Computed values

Compound; System; Method; Remark; Result
the gas-phase reaction Hf(CH3)2Cp2 + cyclo[CH2SiH2CH2SiH2] → Hf(CH2SiH2CH2SiH2(cyclo[CHCHCHCHCH]))(CH3)2Cp; "second reactant: a molecular model of a carbosilane ring of two Si; surface modeled: a low-k organosilicate"; ωB97M-V//ωB97X-D3(BJ); not checked against measurements; "enthalpy change from reactants to products at 298 K 73.9 kJ mol⁻¹; ΔG_rxn (100 °C, 1 bar) 130.2 kJ mol⁻¹; ΔG_rxn (200 °C, 1 bar) 147.0 kJ mol⁻¹; ΔG_rxn (300 °C, 1 bar) 163.7 kJ mol⁻¹; ΔG_rxn (400 °C, 1 bar) 180.5 kJ mol⁻¹"
gas-phase reaction SiI3OCH(CH2N(CH3)2)(CH3) → SiI2OCH(CH2N(CH3)2)(CH3) + I; -; RPBE//PBE0-D3(BJ); -; molar enthalpy of reaction at 298 K 210.8 kJ mol⁻¹
WOCl₄ + Si₂H₆ → WO(SiH₃)Cl₃ + SiH₃Cl (silylation, gas phase); -; ωB97M-V//ωB97X-D3(BJ); not checked against measurements; "enthalpy change from reactants to products at 298 K -32.9 kJ mol⁻¹; ΔG_rxn (100 °C, 1 bar) -37.4 kJ mol⁻¹; ΔG_rxn (200 °C, 1 bar) -38.2 kJ mol⁻¹; ΔG_rxn (300 °C, 1 bar) -39.0 kJ mol⁻¹; ΔG_rxn (400 °C, 1 bar) -39.7 kJ mol⁻¹"
the gas-phase reaction CH3CH2OH + Si(OH)3(Si(OH)3) → SiH(OH)3 + Si(OH)3(OCH2CH3); "second reactant: a molecular model of an oxygen vacancy, which is an Si-Si bond; surface modeled: silica"; PW6B95-D3(BJ)//ωB97X-D3(BJ); not checked against measurements; enthalpy change from reactants to products at 298 K -136.3 kJ mol⁻¹
gas-phase reaction Ti(OMe)4 + H2O → Ti(OH)(OMe)3 + MeOH; -; ωB97M-V//PBE0-D3(BJ) in PySCF; not checked against measurements; reaction enthalpy change, ΔH_rxn (298 K) 9.1 kJ mol⁻¹
gas-phase silylation SiHCl3 + SiHCl3 → Si2Cl6 + H2; -; PBE0-D3(BJ)//ωB97X-D3(BJ); not checked against measurements; enthalpy change from reactants to products at 298 K 5.2 kJ mol⁻¹
gas-phase reaction Bi(iPr)3 → BiH(iPr)2 + propene; -; CCSD(T)//PBE0-D3(BJ); not checked against measurements; reaction enthalpy change, ΔH_rxn (298 K) 93.4 kJ mol⁻¹
gas-phase oxidative addition Ru(C2H5)Cp(CO) + CH3OH → RuH(C2H5)(CH3O)Cp(CO); -; PW6B95-D3(BJ)//ωB97X-D3(BJ); "the same calculation in ωB97M-V missed its lab check on transition metals' reaction enthalpies; a species has a lower, rearranged form"; enthalpy change from reactants to products at 298 K 64.7 kJ mol⁻¹
the gas-phase ligand exchange SiF4 + BH3 → SiHF3 + BH2F; -; r2SCAN-D4//ωB97X-D3(BJ); not checked against measurements; enthalpy change from reactants to products at 298 K -4.1 kJ mol⁻¹
gas-phase reaction AlBr3 + H2O → AlBr2(OH) + HBr; -; r2SCAN-D4//PBE0-D3(BJ); not checked against measurements; reaction enthalpy change, ΔH_rxn (298 K) 14.5 kJ mol⁻¹
homogeneous gas reaction in which In(CH₃)₃ and SiH(CH₃)₃ swap ligands to yield InH(CH₃)₂ and Si(CH₃)₄; -; PBE0-D3(BJ)//ωB97X-D3(BJ); not checked against measurements; enthalpy change from reactants to products at 298 K -27.7 kJ mol⁻¹
gas-phase reaction HiPr-amd → CH3CH(CH3)NHC(CH3)N + CH3CHCH3; HiPr-amd: N,N'-diisopropylacetamidine; ωB97M-V//PBE0-D3(BJ) in PySCF; not checked against measurements; molar enthalpy of reaction at 298 K 322.2 kJ mol⁻¹